Computed values

1. Ba8Ir4CuAu3 (space group R3m): DFT-LDA (remark: doubtful: it includes the strain energy of another functional's geometry) ΔH_mix relative to Ba2IrCu (R3m) and Ba2IrAu (R3m) -0.567 meV per atom